{"formula": "orthorhombic HfO5W", "sg": "#26", "xc": "r²SCAN", "remark": "doubtful", "harmonic average of the effective mass of holes over crystal directions [m0]": 5.409}
{"formula": "2H-GeSi", "xc": "PBEsol", "shear modulus (VRH average) [GPa]": 55.95, "E_VRH [GPa]": 136.7, "ΔE relative to P3m1 [meV atom⁻¹]": 6.23}
{"formula": "rhombohedral S3SeTeZn5", "sg": "#160", "case": "(0001) plane strained biaxially by -3.6%", "xc": "Stillinger-Weber (force field)", "V/N [Å3/atom]": 21.7}
{"formula": "orthorhombic CuLi2O2", "sg": "#71", "xc": "r²SCAN", "lowest q = 0 optical phonon frequency ν_opt (minus sign if imaginary) [cm⁻¹]": 242.2}
{"formula": "monoclinic Ge3O8Sn5", "sg": "#8", "xc": "HSE06", "computed band-gap energy [eV]": 1.37}
{"formula": "trigonal S3SeW2", "sg": "#164", "case": "ordered, space group P-3m1, 5% unlike pairs", "xc": "LDA", "computed band-gap energy [eV]": 0.62}
{"formula": "monoclinic CO8Si3", "sg": "#12", "xc": "revTPSS", "heat of formation [eV/atom]": -1.82}
{"formula": "trigonal C8GeSi7", "sg": "#156", "xc": "r²SCAN", "CBM effective mass [m0]": 0.36}